Computed values

According to DFT (LDA), trigonal O9Ta2Zn4 (P-3c1) ((0001) plane strained biaxially by -1%) has a volume per atom of 10.5 Å^3/atom.

According to rigid-ion Morse (force field), monoclinic BaO6SrTi2 (Pm) (remark: doubtful) has a volume per atom of 12.4 Å^3/atom.